Calculated properties

## fcc Ir, interstitial He, ground-state configuration along the migration path
RPBE results
remark: the same calculation in PBEsol missed its lab check
minimum principal component of the elastic dipole tensor (positive = expansive): 11.6 eV
intermediate eigenvalue of the elastic dipole tensor (positive for lattice expansion): 16.3 eV
elastic dipole tensor, max. principal value (> 0 for expansion): 22.8 eV

## diamond (C), Nb at a substitutional site, most favourable atomic arrangement for each defect charge
HSE06 results
lowest principal value of the elastic dipole tensor for q = +1, EF = E_VBM (positive = expansive): 19.1 eV
elastic dipole P_mid (intermediate eigenvalue, positive for outward expansion of the crystal), charge +1, EF = VBM: 53.6 eV
largest elastic dipole eigenvalue at charge +1, Fermi energy at the valence-band maximum (positive if the lattice expands): 53.6 eV

## diamond cubic Si (Fd-3m), As–vacancy pair, most favourable atomic arrangement for each defect charge
HSE06 results
remark: the spin is unsure
lowest principal value of the elastic dipole tensor for q = -1, EF = E_VBM (positive = expansive): -28.6 eV
elastic dipole P_mid (intermediate eigenvalue, positive for outward expansion of the crystal), charge -1, EF = VBM: -9.1 eV
largest elastic dipole eigenvalue at charge -1, Fermi energy at the valence-band maximum (positive if the lattice expands): -3.7 eV

## β-Si3N4 (P63/m), B on Si's site next to Si on N's site, in its lowest form at each charge
DD-r2SCAN results
remark: the supercell may bias an open shell's anisotropy; not checked against measurements
lowest principal value of the elastic dipole tensor for q = +1, EF = E_VBM (positive = expansive): -11.8 eV
elastic dipole P_mid (intermediate eigenvalue, positive for outward expansion of the crystal), charge +1, EF = VBM: 19.0 eV
largest elastic dipole eigenvalue at charge +1, Fermi energy at the valence-band maximum (positive if the lattice expands): 22.8 eV